r2SCAN run on substitutional Sc on the Al site at the Σ5 (310)[001] symmetric tilt grain boundary in L1₂-ordered Al3Sc, replacing Al at a distance of 1.9 Å from the grain-boundary plane, 1.06 nm² per antisite atom (remark: not checked against measurements) finished: segregation energy E_seg (zero: solute substituting in bulk Al3Sc, negative: bound) = -0.55 eV